Sc3Hf4Zr4 [P-1], neutral vacancy on the scandium sublattice (next to 5 Hf, 2 Sc and 5 Zr), supercell size: 44 atoms, reference: pure elements / PET-MAD-S 1.6 (machine-learned potential) / formation enthalpy: 1.87 eV
TaPtS2Se2 [P3m1], substitutional iron on the tantalum site, 1/4 substitution / rVV10 / N(E) within ~0.4 eV of EF: 0.263 states/eV per atom
Li2O [Pnma], (001) surface, 8.7 Å film / DFT-HSE06 / γ_surf: 0.61 J m⁻²
Rh3Sn [Pm-3m], (111) surface, 4.5 Å film / rev-vdW-DF2 (remark: doubtful: it includes the strain energy of another functional's geometry) / γ_surf: 1.67 J m⁻²
Pb2Cd2S3Te [Pm], neutral vacancy on the cadmium sublattice (next to 3 S and 1 Te), supercell size: 32 atoms, reference: pure elements / vdW-DF2 (remark: doubtful: it includes the strain energy of another functional's geometry) / formation enthalpy: 1.88 eV
TiIrGe [P-6m2] / N12 / N(E) within ~0.4 eV of EF: 0.671 states/eV per atom
Sr2Pd [Pnma], (001) surface, 14.5 Å film / DFT-HSE06 / calculated bandgap energy: 0.00 eV
CoPt2Cu2 [R-3m], (10-11) slab, 6.9 Å thick / MACE-MPA-0 (machine-learned potential) / γ_surf: 1.74 J m⁻²
KCrO2 [P6_3/mmc] / PBEsol+DMFT (remark: not the ground state) / largest long-lived d-shell local moment in the paramagnetic state: 2.942 Bohr magnetons / max. d-shell μ_inst: 3.077 Bohr magnetons
MgYSc2Cu4 [R-3m], Zn substituting for Cu (11-fold site), 1 in 16 / DFT-PBEsol / N(E) within ~0.4 eV of EF: 0.670 states/eV per atom
CsNaCd2Sb2 [P-3m1], (11-20) surface, 9.7 Å film / DFT-HSE06 / calculated smallest direct gap: 1.144 eV
Sn3GeSi2 [Cm], (010) surface, 4.2 Å film, hydrogen-capped / DFT (LDA) / CBM depth below vacuum: 3.10 eV
CaSb3 [C2/m], neutral antisite calcium on the antimony sublattice (3-fold site), 32-atom host supercell / HISS / N(E) within ~0.4 eV of EF: 0.155 states/eV per atom
Gd2Pd6In [P-3m1] / DFT-PBEsol / elastic tensor component C13: 96.48 GPa / elastic tensor component C33: 143.2 GPa / elastic tensor component C44: 11.18 GPa / maximum atom-resolved spin moment: 6.974 Bohr magnetons / ν (Hill average): 0.404 / polycrystalline longitudinal sound velocity: 3.792 km/s
InGaAs2 [P-4m2], (100) slab, 18.7 Å thick / DFT-PBEsol / CBM depth below vacuum: 4.36 eV
K2Li2HfSe4 [C2/m], (010) slab, 8.0 Å thick / DFT-HSE06 / calculated smallest direct gap: 2.530 eV